{"formula": "Li5 Zn4", "sg": "P-3m1, No. 164", "xc": "PBEsol", "remark": "without LO-TO splitting", "maximum zone-center phonon frequency (no LO-TO splitting) [cm-1]": 408}
{"formula": "Al1 B1 Ga1 P3", "sg": "P3m1, No. 156", "xc": "MACE-MPA-0 (machine-learned potential)", "remark": "without LO-TO splitting", "maximum zone-center phonon frequency (no LO-TO splitting) [cm-1]": 546}
{"formula": "TaNbRu4Co2", "sg": "I4/mmm", "xc": "SevenNet-0 (machine-learned potential)", "remark": "without LO-TO splitting", "maximum zone-center phonon frequency (no LO-TO splitting) [cm-1]": 211}
{"formula": "Cd1 In3 Mg2 Sc6", "sg": "C2/m, No. 12", "case": "(100)-plane biaxial strain: +2.4%", "xc": "PET-MAD-S 1.6 (machine-learned potential)", "remark": "without LO-TO splitting", "maximum zone-center phonon frequency (no LO-TO splitting) [cm-1]": 282}
{"formula": "Ag1 Ge2 La1 Ru2", "sg": "P4mm, No. 99", "xc": "PBEsol", "remark": "without LO-TO splitting", "maximum zone-center phonon frequency (no LO-TO splitting) [cm-1]": 282}
{"formula": "TaPt2SSe5", "sg": "P3m1", "case": "-0.8% biaxial strain in the (0001) plane", "xc": "rVV10", "remark": "without LO-TO splitting", "maximum zone-center phonon frequency (no LO-TO splitting) [cm-1]": 303}
{"formula": "Hf1 Mg2 O4", "sg": "C2/m, No. 12", "case": "(100)-plane biaxial strain: -0.75%", "xc": "r2SCAN", "remark": "without LO-TO splitting", "maximum zone-center phonon frequency (no LO-TO splitting) [cm-1]": 741}
{"formula": "Al1 Pd1", "sg": "P2_13, No. 198", "case": "under +0.75% shear between [110] and [001]", "xc": "r2SCAN", "remark": "without LO-TO splitting", "maximum zone-center phonon frequency (no LO-TO splitting) [cm-1]": 341}
{"formula": "KAsS2", "sg": "P-3m1", "xc": "LDA", "remark": "without LO-TO splitting", "maximum zone-center phonon frequency (no LO-TO splitting) [cm-1]": 287}
{"formula": "Heusler MnCo2Sn", "case": "biaxially strained by +3% in the (001) plane, cell otherwise fixed", "xc": "PBEsol", "remark": "without LO-TO splitting", "maximum zone-center phonon frequency (no LO-TO splitting) [cm-1]": 221}
{"formula": "Ag1 Au6 Cd1", "sg": "Cmmm, No. 65", "xc": "r2SCAN", "remark": "without LO-TO splitting", "maximum zone-center phonon frequency (no LO-TO splitting) [cm-1]": 151}
{"formula": "As2 Ga6 P3 Sb1", "sg": "Pmm2, No. 25", "xc": "PBEsol", "remark": "without LO-TO splitting", "maximum zone-center phonon frequency (no LO-TO splitting) [cm-1]": 358}
{"formula": "Eu1 F1 Mn1 Sb1", "sg": "Pmmn, No. 59", "case": "under an applied pressure of 3 GPa", "xc": "PBEsol", "remark": "without LO-TO splitting", "maximum zone-center phonon frequency (no LO-TO splitting) [cm-1]": 285}
{"formula": "Cu1 K5 O4", "sg": "C2/m, No. 12", "xc": "r²SCAN+D3(BJ)", "remark": "without LO-TO splitting", "maximum zone-center phonon frequency (no LO-TO splitting) [cm-1]": 506}
{"formula": "LaPdGa", "sg": "C2/m", "xc": "SevenNet-l3i5 (machine-learned potential)", "remark": "without LO-TO splitting", "maximum zone-center phonon frequency (no LO-TO splitting) [cm-1]": 186}
{"formula": "Lu1 O4 W1", "sg": "P2/c, No. 13", "xc": "PBEsol", "remark": "without LO-TO splitting", "maximum zone-center phonon frequency (no LO-TO splitting) [cm-1]": 822}
{"formula": "inverse Heusler Mn2NiSn", "xc": "PET-OMat-S (machine-learned potential)", "remark": "not the ground state; without LO-TO splitting", "maximum zone-center phonon frequency (no LO-TO splitting) [cm-1]": 226}
{"formula": "Hf3 Nb1 Pd8", "sg": "C2/m, No. 12", "case": "lattice fixed to that of NbV3Pd8", "xc": "PET-MAD-S 1.6 (machine-learned potential)", "remark": "without LO-TO splitting", "maximum zone-center phonon frequency (no LO-TO splitting) [cm-1]": 280}
{"formula": "ScBiO3", "sg": "Cc", "case": "+3% biaxial strain in the (001) plane", "xc": "r2SCAN", "remark": "without LO-TO splitting", "maximum zone-center phonon frequency (no LO-TO splitting) [cm-1]": 639}
{"formula": "Ru1 Sr1 Zn1", "sg": "P-6m2, No. 187", "xc": "HSE06", "remark": "without LO-TO splitting", "maximum zone-center phonon frequency (no LO-TO splitting) [cm-1]": 214}
{"formula": "Cd2 Mg1 Se3", "sg": "Cmc2_1, No. 36", "case": "(001)-plane biaxial strain: +2%", "xc": "HISS", "remark": "without LO-TO splitting", "maximum zone-center phonon frequency (no LO-TO splitting) [cm-1]": 272}
{"formula": "Bi1 Co1", "sg": "P6_3/mmc, No. 194", "xc": "PET-OMAD-S (machine-learned potential)", "remark": "without LO-TO splitting", "maximum zone-center phonon frequency (no LO-TO splitting) [cm-1]": 223}
{"formula": "Gd1 K1 Te2", "sg": "R-3m, No. 166", "case": "uniaxially strained by +1.6% along [0001], zero transverse strain", "xc": "HSE06", "remark": "without LO-TO splitting", "maximum zone-center phonon frequency (no LO-TO splitting) [cm-1]": 149}
{"formula": "As1 B2 P1", "sg": "Pmc2_1, No. 26", "case": "(001)-plane biaxial strain: -1.2%", "xc": "r2SCAN", "remark": "without LO-TO splitting", "maximum zone-center phonon frequency (no LO-TO splitting) [cm-1]": 794}
{"formula": "Co2NbSi2", "sg": "I4/mmm", "case": "+2.4% biaxial strain in the (100) plane, other dimensions held", "xc": "HSE06", "remark": "without LO-TO splitting", "maximum zone-center phonon frequency (no LO-TO splitting) [cm-1]": 511}
{"formula": "Ta2MoNi", "sg": "P4/mmm", "xc": "HSE06", "remark": "without LO-TO splitting", "maximum zone-center phonon frequency (no LO-TO splitting) [cm-1]": 259}
{"formula": "Bi1 P1 Sc2", "sg": "P6_3/mmc, No. 194", "case": "under an applied pressure of 1.5 GPa", "xc": "SevenNet-0 (machine-learned potential)", "remark": "without LO-TO splitting", "maximum zone-center phonon frequency (no LO-TO splitting) [cm-1]": 309}
{"formula": "Br4 Cs4 Fr1 H1", "sg": "I4/m, No. 87", "case": "under uniaxial strain of -1.5% in the [100] direction", "xc": "r2SCAN", "remark": "without LO-TO splitting", "maximum zone-center phonon frequency (no LO-TO splitting) [cm-1]": 422}
{"formula": "Cu1 P1 Sr1", "sg": "P-6m2, No. 187", "xc": "PET-OMAD-S (machine-learned potential)", "remark": "without LO-TO splitting", "maximum zone-center phonon frequency (no LO-TO splitting) [cm-1]": 275}
{"formula": "tetragonal VIr", "xc": "LDA", "remark": "without LO-TO splitting", "maximum zone-center phonon frequency (no LO-TO splitting) [cm-1]": 249}
{"formula": "F2 O1 Se1", "sg": "P2_1/m, No. 11", "case": "under an applied pressure of 2 GPa", "xc": "PBEsol+D3", "remark": "without LO-TO splitting", "maximum zone-center phonon frequency (no LO-TO splitting) [cm-1]": 929}
{"formula": "Na3RbAg2Bi2", "sg": "Pm", "xc": "PBEsol", "remark": "without LO-TO splitting", "maximum zone-center phonon frequency (no LO-TO splitting) [cm-1]": 177}